With r2SCAN+rVV10 with HSE06 band edges, we obtain for an interstitial Au atom (Au_i) in 2H-WS2 (space group P6_3/mmc) (remark: a lower state may be missing) a highest stable charge state of 1 e and a lowest stable charge state of -1 e.
Calculations on monolayer puckered SnS (free-standing) containing In_Sn with dielectric-dependent range-separated hybrid r2SCAN yield a most positive stable charge state of 1 e and a most negative stable charge state of -1 e.
Calculations on an interstitial As atom (As_i) in cubic TiSrO3 with DD-RSH-CAM (remark: a lower state may be missing; this method missed its lab check) yield a highest stable charge state of 5 e and a lowest stable charge state of -1 e.
With HSE06, we obtain for Y substituting for Si (Y_Si) in α-Si3N4 (6c Wyckoff site, 4 N neighbors, mean distance 1.74 Å) (remark: not checked against measurements) a highest stable charge state of 2 e and a lowest stable charge state of -1 e.
With r2SCAN with HSE06 band edges, we obtain for Al substituting for Li (Al_Li) in ferroelectric TaLiO3 (remark: a further charge may be stable) a highest stable charge state of 2 e and a lowest stable charge state of 1 e.
With r2SCAN with HSE06 band edges, we obtain for an interstitial Cr atom (Cr_i) in rhombohedral TiBaO3 (remark: a lower state may be missing; the carriers may be the host's own; a charge may not be stable; a further charge may be stable) a highest stable charge state of 6 e.
Calculations on P on Zr's site in PbZrO3 (space group Pbam) with r2SCAN with HSE06 band edges (remark: this method missed its lab check) yield a highest stable charge state of 1 e and a lowest stable charge state of -1 e.
With HSE06, we obtain for an interstitial P atom (P_i) in cubic BAs (space group F-43m) (remark: a lower state may be missing; this method missed its lab check) a highest stable charge state of 1 e and a lowest stable charge state of -1 e.
Calculations on Sn substituting for In (Sn_In) in zinc-blende InSb (space group F-43m) with DD-RSH-CAM (remark: this method missed its lab check) yield a highest stable charge state of 1 e and a lowest stable charge state of 0.00 e.
Calculations on Sb substituting for Hf (Sb_Hf) in hafnon (HfSiO4) with r2SCAN with HSE06 band edges (remark: this method missed its lab check) yield a highest stable charge state of 1 e and a lowest stable charge state of -1 e.
With r2SCAN with HSE06 band edges, we obtain for P substituting for S (P_S) in zinc-blende CdS (remark: this method missed its lab check) a highest stable charge state of 2 e and a lowest stable charge state of -1 e.
With r2SCAN with HSE06 band edges, we obtain for Ca substituting for Ga (Ca_Ga) in GaInZnO4 (space group R3m) (remark: a further charge may be stable; this method missed its lab check) a highest stable charge state of 0.00 e and a lowest stable charge state of -1 e.
Calculations on an interstitial Ru atom (Ru_i) in zinc-blende AlAs (space group F-43m) with r2SCAN with HSE06 band edges (remark: a lower state may be missing) yield a highest stable charge state of 2 e and a lowest stable charge state of 0.00 e.
Calculations on Sn substituting for Se (Sn_Se) in zinc-blende ZnSe (space group F-43m) with r2SCAN with HSE06 band edges (remark: a further charge may be stable) yield a highest stable charge state of 4 e.
With HSE06, we obtain for an interstitial Ti atom (Ti_i) in alpha-Al2O3 (space group R-3c) (remark: a lower state may be missing; the guest may have taken a host atom's site; a further charge may be stable; this method missed its lab check) a highest stable charge state of 4 e.
With DD-RSH-CAM, we obtain for Ni substituting for B (Ni_B) in BN (space group F-43m) (remark: this method missed its lab check) a highest stable charge state of 1 e.
Calculations on monolayer puckered GeSe (free-standing) containing Ga_Ge with HSE06 yield a most positive stable charge state of 1 e and a most negative stable charge state of -1 e.
With DD-RSH-CAM, we obtain for Au on Zn's site in wurtzite ZnO (space group P63mc) (remark: a further charge may be stable; this method missed its lab check) a highest stable charge state of 3 e and a lowest stable charge state of -1 e.
Calculations on Pb on Ga's site in CuAu-ordered GaAlAs2 (space group P-4m2) (an ordered alloy) with HSE06 (remark: this method missed its lab check) yield a highest stable charge state of 1 e and a lowest stable charge state of -1 e.
With HSE06, we obtain for an interstitial Ti atom (Ti_i) in ZnTe (space group F-43m) (remark: a lower state may be missing; a further charge may be stable; this method missed its lab check) a highest stable charge state of 2 e and a lowest stable charge state of 0.00 e.
Calculations on C on Al's site in InAl7N8 (space group Cm) (an ordered alloy, on the 4b site with 4 N neighbours at a mean 1.89 Å) with DD-RSH-CAM (remark: this method missed its lab check) yield a highest stable charge state of 1 e and a lowest stable charge state of -1 e.
Calculations on Te-site N in free-standing 2H-MoTe2 single layer with HSE06 yield a most positive stable charge state of 0.00 e and a most negative stable charge state of -1 e.
With DD-RSH-CAM, we obtain for interstitial Li in α-Ga2O3 (space group R-3c) (remark: a lower state may be missing; this method missed its lab check) a highest stable charge state of 1 e and a lowest stable charge state of 0.00 e.
Calculations on Rh substituting for Si (Rh_Si) in 3C-SiC (space group F-43m) with HSE06 (remark: a lower state may be missing; a further charge may be stable) yield a highest stable charge state of 1 e.